Computed values

Within r2SCAN+rVV10, the (001) surface of Tl2SmCl5 (space group Pnma) is found to have a surface energy per unit area of 0.30 J/m^2.

Tm3YO6 (space group Ibca) was studied in HSE06 hybrid DFT (remark: 4f levels left out), where its calculated band-gap energy equals 5.60 eV.